Calculated properties

r2SCAN with the coupling to phonons run on Ta6Zn7 (space group R-3m) finished: electronic heat capacity coefficient γel (r2SCAN functional) = 11.79 mJ/(mol K²)
r²SCAN run on stannite-type Cu2HgGeTe4 (remark: without scattering by electrons) finished: a-axis lattice thermal conductivity at 300 K (r2SCAN, phonon BTE) = 2.85 W/(m K), lattice thermal conductivity along the b axis at 300 K (BTE, r2SCAN) = 2.85 W/(m K), lattice thermal conductivity along [001] at 300 K obtained by solving the BTE with r2SCAN force constants = 2.27 W/(m K), average lattice thermal conductivity κL at 300 K without isotope scattering (Boltzmann transport equation, r2SCAN) = 2.68 W/(m K), lattice thermal conductivity along the most conductive direction at 300 K (BTE, r2SCAN) = 2.85 W/(m K)
r2SCAN's bands fitted to HSE06's (with spin-orbit coupling) run on Sr8P5I (space group I-4, no. 82) finished: input bandgap (HSE06+SOC) = 2.36 eV
r²SCAN run on Tm2CdGe2 (space group P4/mbm) finished: lowest mode Grüneisen parameter among Γ-point phonons above 50 cm⁻¹ = 1.18, Gruneisen parameter of the highest-frequency Gamma-point phonon = 1.31, frequency shift per unit pressure of the highest Gamma-point phonon = 3.86 cm⁻¹ per GPa, highest zone-centre vibrational wavenumber excluding the longitudinal-optical (LO) shift = 251 cm-1, dω/dP of the highest Raman-active mode = 3.86 cm⁻¹ per GPa, bulk modulus under hydrostatic pressure = 85 GPa
r²SCAN run on (110) Sc3GaO surface (space group Pm-3m, no. 221) finished: surface formation energy = 1.48 J m-2
r2SCAN with independent particles and HSE06's gap, at 589 nm run on Y3InSe6 (space group Cmc21, no. 36) finished: optical birefringence at λ = 589 nm (provided ħω is below the direct bandgap) = 0.121, refractive index at 589 nm (for photon energies below the direct gap) = 2.86
r²SCAN run on (0001) V2PtC surface (space group P63/mmc, no. 194) finished: surface formation energy = 2.31 J m-2
r2SCANh run on chalcopyrite zinc silicon diarsenide (space group I-42d, no. 122) finished: calculated bandgap = 1.86 eV [measured: band gap = 1.7 eV (chalcopyrite, 298 K)]